First-principles data

Task: estimate the r²SCAN result for La6RhSn2(10-10) in P-62m (14.7 Å thick film).
Answer: surface energy 0.82 J/m²

Task: estimate the GGA-PBEsol result for neutral N in an interstitial position in filled skutterudite CeFe4As12 (34 atoms per supercell, pure elements as reference).
Answer: formation energy 2.22 eV

Task: estimate the HSEsol result for Co3Si(101) in I4/mcm (8.0 Å thick film).
Answer: computed band gap 0.00 eV
In the lab, bulk Co3Si (phase not stated) shows a band gap of 0 eV (metallic, no gap).

Q: What does HSE give for Cs2AgGaCl6(110) in Fm-3m (10.8 Å thick film)?
A: The computed smallest direct gap is 3.228 eV.

Task: estimate the r²SCAN result for SrPdGa2(11-20) in R-3m (8.6 Å thick film).
Answer: mean distance to the nearest neighbour 2.696 Å, distance between the film's outermost nuclei 6.964 Å and shortest distance between two atoms 2.489 Å

Task: estimate the vdW-DF-cx result for CuHg2BSe3S in P1 (remark: doubtful: it includes the strain energy of another functional's geometry).
Answer: energy of mixing from CuHg2BS4 and CuHg2BSe4 in the I-4 structure -1.832 meV/atom

Q: What does r²SCAN give for Sr4Ca6Pd3Ir in P1?
A: The formation energy is -0.40 eV per atom.

Task: estimate the HSEsol result for Ti6Sn2O in P-3m1.
Answer: density of states within about 0.4 eV of the Fermi level 0.609 states/eV per atom

Q: What does SG4 give for Ca4In2O in I41/amd?
A: The density of states within about 0.4 eV of the Fermi level is 0.336 states/eV per atom.

Q: What does r2SCAN+rVV10 give for a neutral N antisite on the Cr site in Cr2RhN in P-6m2 (36 atoms per supercell, pure elements as reference)?
A: The formation energy is 3.16 eV.

Task: estimate the GGA-PBEsol result for SrCu2Si2 in I4/mmm.
Answer: formation energy -0.41 eV per atom

Q: What does GGA-PBEsol give for SrGaSi in P-6m2?
A: The density of states within about 0.2 eV of the Fermi level is 0.371 states/eV per atom and the mean Fermi velocity is 6.228 10⁵ m/s.